Calculated properties

Crystal & Symmetry & System & Theory & Remark & Result \\
\hline
Li2O & Fm-3m & temperature: 300 & Boltzmann equation in r²SCAN & - & r2SCAN direction-averaged lattice thermal conductivity κ_L at 300 K 22.34 W/m-K; κ_lat along the lowest-conductivity axis (T = 300 K, BTE, r²SCAN) 22.34 W/m-K; r2SCAN Boltzmann-transport lattice thermal conductivity anisotropy (highest/lowest direction) at 300 K 1.00; mean fractional phonon linewidth at T = 300 K from r²SCAN Boltzmann transport calculations 2.10 %; relative coherence contribution to the lattice thermal conductivity at 300 K (BTE, r2SCAN) 3.00 % \\
hexagonal Y2O2S & P-3m1 & temperature: 300 & Boltzmann equation in r²SCAN & - & r2SCAN direction-averaged lattice thermal conductivity κ_L at 300 K 15.85 W/m-K; κ_lat along the lowest-conductivity axis (T = 300 K, BTE, r²SCAN) 12.54 W/m-K; r2SCAN Boltzmann-transport lattice thermal conductivity anisotropy (highest/lowest direction) at 300 K 1.39; mean relative phonon linewidth at 300 K (r2SCAN) 1.1 %; relative coherence contribution to the lattice thermal conductivity at 300 K (BTE, r2SCAN) 0.78 % \\
gadolinium silver telluride (GdAgTe2) & P-421m & temperature: 300 & Boltzmann equation in r²SCAN & without scattering by spins & r2SCAN direction-averaged lattice thermal conductivity κ_L at 300 K 0.98 W/m-K; κ_lat along the lowest-conductivity axis (T = 300 K, BTE, r²SCAN) 0.98 W/m-K; r2SCAN Boltzmann-transport lattice thermal conductivity anisotropy (highest/lowest direction) at 300 K 1.00 \\
Sr3AsP & Pnma & temperature: 300 & Boltzmann equation in r²SCAN & - & r2SCAN direction-averaged lattice thermal conductivity κ_L at 300 K 1.68 W/m-K; κ_lat along the lowest-conductivity axis (T = 300 K, BTE, r²SCAN) 1.12 W/m-K; r2SCAN Boltzmann-transport lattice thermal conductivity anisotropy (highest/lowest direction) at 300 K 2.08; mean fractional phonon linewidth at T = 300 K from r²SCAN Boltzmann transport calculations 1.91 %; relative coherence contribution to the lattice thermal conductivity at 300 K (BTE, r2SCAN) 12.04 % \\